Simulation summary

* WVS4 [Cmm2]: r2SCAN+D3(BJ) V/N 17.6 A^3/atom
* YLuCr2O8 [I-4m2], periodic 1/1 multilayer: PBEsol total magnetic moment per atom 0.17 μB/atom
* Na2TiAlTe4 [P-3m1], periodic 2/2 multilayer: PBEsol V/N 26.1 A^3/atom
* TaCoIr [Pmma], 2 + 2 superlattice: PET-OMat-S (machine-learned potential) V/N 14.2 A^3/atom